Computed values

Crystal	Space group	Method	Density of states within about 0.4 eV of the Fermi energy [states/eV per atom]
TaTe2 (tantalum ditelluride)	Pa-3	LDA (VWN)	1.253